{"formula": "zirconium nitride (ZrN)", "sg": "P6₃/mmc", "case": "(101̄0) facet, 11.1 Å thick", "xc": "DFT (PBE)", "work function [eV]": 3.96, "measured": "ZrN (Fm-3m): work function 3.9 eV"}
{"formula": "In2GaP3", "sg": "P3m1", "case": "under +0.5% of biaxial strain in the (0001) plane ({111} on the underlying cubic axes)", "xc": "DFT (PBEsol)", "lattice constant a [Å]": 4.073, "lattice constant c [Å]": 9.932}
{"formula": "Ge₃Si", "sg": "R3m", "case": "P-for-Ge substitution (next to 1 Ge and 3 Si), 1 out of 21", "xc": "PET-OMAD-S (machine-learned potential)", "substitution energy [eV]": 0.26}
{"formula": "Al₃In₃N₄P₂", "sg": "P3m1", "xc": "DFT (PBE)", "density of states within about 0.4 eV of the Fermi level [states/eV per atom]": 0.089}
{"formula": "WCoP", "sg": "Pnma", "case": "Mn-for-Co substitution, 1 out of 8", "xc": "DFT (PBE)", "density of states within about 0.4 eV of the Fermi level [states/eV per atom]": 0.663}
{"formula": "B4 zinc oxide (101̄0) surface", "case": "8.5 Å thick", "xc": "DFT-LDA", "remark": "doubtful: it includes the strain energy of another functional's geometry", "surface energy [J/m2]": 1.01}
{"formula": "InAl5N6", "sg": "P31m", "case": "Zn substituting for Al (site 1 of 2), 1 in 15", "xc": "DFT (PBE)", "substitution energy [eV]": 4.37}
{"formula": "GeSb₂Se₂Te₂ (101̄1) surface", "sg": "R3̄m", "case": "3.5 Å thick", "xc": "r2SCAN+rVV10", "remark": "doubtful: it includes the strain energy of another functional's geometry", "surface energy [J/m2]": 0.47}
{"formula": "NaC", "sg": "Immm", "xc": "r2SCAN meta-GGA", "static permittivity": 5.4}
{"formula": "Ti₉Se₂ (010) surface", "sg": "Pbam", "case": "15.3 Å thick", "xc": "DFT-LDA", "work function [eV]": 3.64}
{"formula": "Hf₃GeSi₂N₈", "sg": "Pm", "xc": "GLLB-SC", "remark": "doubtful", "hole mass (harmonic mean over directions) [m_e]": 3.773}
{"formula": "cerium monotelluride (CeTe)", "case": "slab model of the (110) surface, thickness ~8 Å, Y replacing the outermost Ce atoms", "xc": "DFT-LDA", "density of states within about 0.2 eV of the Fermi level [states/eV per atom]": 2.119, "spin polarisation near the Fermi level [%]": 55.73, "largest spin moment on one atom [μB]": 0.773}
{"formula": "indium (In)", "sg": "P6₃/mmc", "case": "(0001) facet, 13.8 Å thick", "xc": "DFT (PBE)", "calculated band gap [eV]": 0.00, "measured": "bulk In (phase not stated): band gap 0 eV (a metal, no gap)"}
{"formula": "Ru3Cu3Al2", "sg": "R-3m", "xc": "AM05", "density of states within about 0.4 eV of the Fermi level [states/eV per atom]": 0.693}
{"formula": "ZnCu₇", "sg": "P2/m", "case": "neutral Zn vacancy defect, supercell size: 32 atoms, chemical potential limit: Zn-rich", "xc": "PET-OMAD-S (machine-learned potential)", "defect formation energy [eV]": 1.22}
{"formula": "CuNa₃K₂Sb₂", "sg": "R3m", "xc": "DFT (PBEsol)", "mean electron mass [m_e]": 0.16}